Simulation summary

Hf2TiSe6 [R-3], sheet, 2 layers by PBE+D3(BJ) => average nearest-neighbor distance 2.596 angstrom, z_max − z_min of the atomic positions 9.189 angstrom, avg. interlayer spacing 6.031 angstrom
monoclinic ordered AlP0.75As0.25(010) [Cm], 5.9 Å slab by GGA-PBE => electron affinity χ 5.15 eV
MnP-type RhGe, neutral antisite Rh on the Ge sublattice, simulation box of 32 atoms by GGA-PBEsol => density of electronic states g(E) within roughly 0.4 eV on either side of the Fermi level 0.531 states/eV per atom
cubic GaPt(001) [P213], 5.0 Å slab by GGA-PBE (remark: doubtful) => density of electronic states g(E) within roughly 0.2 eV on either side of the Fermi level 0.493 states/eV per atom
zinc-blende GaAs [F-43m], (110) surface, 8.0 Å film by HSEsol => electron affinity χ 3.81 eV; vs expt.: electron affinity = 4.07 eV (single crystal, (110) face, photoelectric threshold minus gap)
Ag2In3 [P-3m1] by MACE-MPA-0 (machine-learned potential) => lowest optical phonon frequency at Γ (imaginary shown as negative) 47.72 cm^-1
fluorite-type CoSi2 [Fm-3m], (111) surface, 15.3 Å film by optB88-vdW => density of electronic states g(E) within roughly 0.2 eV on either side of the Fermi level 0.458 states/eV per atom
tetragonal NiCoBaAs2(100) [I-4m2], 4.0 Å slab by SevenNet-l3i5 (machine-learned potential) => surface energy γ 0.62 J/m^2
L12 FePd3(111) [Pm-3m], 8.8 Å slab by GGA-PBEsol => WF 5.11 eV
SnHfS2Se2, Cl dopant on a S site in a sheet, 25% Cl substitution by WC => density of electronic states g(E) within roughly 0.4 eV on either side of the Fermi level 0.184 states/eV per atom
bcc In by DFT-LDA (remark: doubtful) => density of electronic states g(E) within roughly 0.4 eV on either side of the Fermi level 0.470 states/eV per atom
trigonal InBNSb [P3m1] by GGA-PBEsol => stiffness matrix element C33 224.6 GPa, stiffness matrix element C44 28.45 GPa, polycrystalline Poisson's ratio ν (Hill average) 0.296, polycrystalline P-wave velocity 4.967 km/s, transverse wave speed c_T in a polycrystalline solid 2.672 km/s, Debye temperature from elastic constants 344.5 K
trigonal Cu3Ag2NaCl6 [P31m] by GGA-PBEsol => ΔE_f -0.62 eV per atom
MgCd2Te3 [P3m1], As substituting for Te (next to 4 Cd), 1 in 12 by HSE06 hybrid DFT (remark: doubtful: a missing or small moment may come from starting with too little spin, or none) => net spin magnetization integrated over the cell 0.000 Bohr magnetons, maximum atom-resolved spin moment 0.000 Bohr magnetons
beta-RuP4(001) [P-1], 11.7 Å slab by PBE0@PBE (remark: doubtful: the step to a band edge, which was taken from another method's bands, may not hold here) => electron affinity χ 4.17 eV
cubic Co3FeTi4 [Im-3m] by r2SCAN meta-GGA (remark: doubtful: it includes the strain energy of another functional's geometry) => ΔE_f -0.39 eV per atom